{"formula": "Ba₂Zn₃As₂O₂", "sg": "I4/mmm, No. 139", "case": "(116) surface plane", "xc": "r2SCAN", "surface energy γ [J/m2]": 0.7}
{"formula": "ZrCu₆Si₂", "sg": "P4/mmm, No. 123", "case": "(103) surface plane", "xc": "r2SCAN", "surface energy γ [J/m2]": 1.6}
{"formula": "Ga₇AsSe₂₀", "sg": "Cm, No. 8", "case": "(101̄) surface plane", "xc": "r2SCAN+rVV10", "surface energy γ [J/m2]": 0.1}
{"formula": "Sc₈ZrN₆", "sg": "R3̄, No. 148", "case": "(011̄8) surface plane", "xc": "r2SCAN", "surface energy γ [J/m2]": 2.2}
{"formula": "Zr₄ZnO₂", "sg": "Cmcm, No. 63", "case": "(130) surface plane", "xc": "r2SCAN", "surface energy γ [J/m2]": 1.5}
{"formula": "Y₂Ir₂Al", "sg": "Immm, No. 71", "case": "(112) surface plane", "xc": "LDA", "surface energy γ [J/m2]": 1.6}
{"formula": "Ba₈GaRh₇F₄₀", "sg": "P1̄, No. 2", "case": "(112̄) surface plane", "xc": "r2SCAN", "surface energy γ [J/m2]": 0.7}
{"formula": "Ag₈NiSn₃Te₄S₈", "sg": "Cm, No. 8", "case": "(110) surface plane", "xc": "r2SCAN+rVV10", "surface energy γ [J/m2]": 0.5}
{"formula": "L10 PtZn", "case": "(001) surface plane", "xc": "r2SCAN", "surface energy γ [J/m2]": 1.8}
{"formula": "Mg₂Co₃Si", "sg": "R3̄m, No. 166", "case": "(112̄3) surface plane", "xc": "r2SCAN", "surface energy γ [J/m2]": 1.8}
{"formula": "InGaAsP", "sg": "R3m", "case": "(01-18) surface", "xc": "r2SCAN", "surface energy γ [J/m2]": 0.6}
{"formula": "Ba₂MgAl₇", "sg": "C222, No. 21", "case": "(101) surface plane", "xc": "r2SCAN+rVV10", "surface energy γ [J/m2]": 0.9}
{"formula": "AgPb₁₆Zr₁₂Ti₃O₄₈", "sg": "P1, No. 1", "case": "(101) surface plane", "xc": "r2SCAN", "remark": "may be polar", "surface energy γ [J/m2]": 0.9}
{"formula": "TiCo₄Be₃", "sg": "P4/mmm, No. 123", "case": "(113) surface plane, spin-restricted", "xc": "r2SCAN", "surface energy γ [J/m2]": 3.0}
{"formula": "Ta₂V₃Si₃", "sg": "Ibam, No. 72", "case": "(001) surface plane", "xc": "r2SCAN", "surface energy γ [J/m2]": 2.4}
{"formula": "FeCo₄Ni₄", "sg": "I4/mmm, No. 139", "case": "(211) surface plane", "xc": "r2SCAN", "surface energy γ [J/m2]": 2.6}